Computed values

When BaCoIn₃ (space group Pm3̄m) is calculated with AM05, the enthalpy of formation is -0.27 eV/atom.
We ran r2SCAN on Ti₃Mo₄ (space group R3m) and found that its enthalpy of formation is -0.10 eV/atom.
When ZrTi₂Te₆ (space group P3̄1m) is calculated with HSE06+D3(BJ), the enthalpy of formation is -0.89 eV/atom.
We ran PET-OMat-S (machine-learned potential) on HgSc₂SeTe₃ (space group P1) and found that its enthalpy of formation is -0.81 eV/atom.
When NiCu₂Al (space group P4/mmm) is calculated with PET-OMat-S (machine-learned potential), the enthalpy of formation is -0.30 eV/atom.
We ran rev-vdW-DF2 on W₂Rh (space group Fd3̄m) and found that its enthalpy of formation is 0.38 eV/atom.
We ran BLYP+D3 on Sr2LuBiO6 (space group Fm-3m) and found that its enthalpy of formation is -2.59 eV/atom.
We ran HSE06 on Rb₂TiCl₂I₄ (space group C2/m) and found that its enthalpy of formation is -1.50 eV/atom.
When HfZr₂Al (space group I4/mmm) is calculated with HSE06 (remark: doubtful: it includes the strain energy of another functional's geometry), the enthalpy of formation is -0.25 eV/atom.
When Li₂AlInSeS₃ (space group P1) is calculated with PBEsol, the enthalpy of formation is -1.08 eV/atom.
We ran vdW-DF3-opt2 on Au₂CdGeSe₂Te₂ (space group C2) (remark: doubtful: it includes the strain energy of another functional's geometry) and found that its enthalpy of formation is -0.08 eV/atom.
When Sr₂Ta₂O₇ (space group C2/m) is calculated with MACE-MPA-0 (machine-learned potential), the enthalpy of formation is -3.18 eV/atom.
We ran PBEsol on LaNi₂Ag₃ (space group P6/mmm) and found that its enthalpy of formation is -0.10 eV/atom.
We ran HSE06 on Li₈SF₆ (space group R3̄) and found that its enthalpy of formation is -2.66 eV/atom.
We ran r2SCAN on TiMo₂Zr₆N₃ (space group C2/m) and found that its enthalpy of formation is -0.85 eV/atom.
When WRh₂Cu (space group Pmmm) is calculated with HSE06, the enthalpy of formation is -0.19 eV/atom.
We ran PBEsol on Mg₃Sc₃Pt₂ (space group P6̄2m) and found that its enthalpy of formation is -0.67 eV/atom.
When Li2H4O2BrI (space group Pmm2) is calculated with LDA, the enthalpy of formation is -1.46 eV/atom.
When AlSn₃C₃N (space group Pm) is calculated with LDA (remark: doubtful: it includes the strain energy of another functional's geometry), the enthalpy of formation is 0.31 eV/atom.
We ran r2SCAN on HfWTiN₃ (space group P3̄m1) and found that its enthalpy of formation is -1.21 eV/atom.
When Li₂CdGeSe₂Te₂ (space group Fmm2) is calculated with HSE06 (remark: doubtful: it includes the strain energy of another functional's geometry), the enthalpy of formation is -0.73 eV/atom.
We ran HSE06 on LuAlTa2O8 (space group P2/m) and found that its enthalpy of formation is -3.13 eV/atom.
When LiSr₂LaSe₄ (space group P2/m) is calculated with r2SCAN+SOC, the enthalpy of formation is -2.15 eV/atom.
We ran SevenNet-l3i5 (machine-learned potential) on Mo4Rh3Pt (space group Fmm2) and found that its enthalpy of formation is -0.26 eV/atom.
When PdPt3Te4 (space group C2/m) is calculated with LDA (remark: doubtful: it includes the strain energy of another functional's geometry), the enthalpy of formation is -0.26 eV/atom.
We ran r2SCAN+D3(BJ) on As₂SSe₂ (space group R3̄m) and found that its enthalpy of formation is -0.13 eV/atom.
When Zn₃Ru (space group P6₃/mmc) is calculated with PBEsol, the enthalpy of formation is -0.10 eV/atom.
We ran PET-OMat-S (machine-learned potential) on Y₄LaAl₅ (space group P4/mmm) and found that its enthalpy of formation is -0.41 eV/atom.
We ran PBEsol on In₃GaAl₂Sb₆ (space group Cm) and found that its enthalpy of formation is -0.09 eV/atom.
We ran LDA on InGeBi (space group Cm) and found that its enthalpy of formation is 0.21 eV/atom.
We ran r2SCAN+rVV10 on Ga3B4P7 (space group I-4m2) and found that its enthalpy of formation is -0.28 eV/atom.
We ran MS0 on IrPt₇ (space group Fm3̄m) (remark: doubtful: it includes the strain energy of another functional's geometry) and found that its enthalpy of formation is 0.06 eV/atom.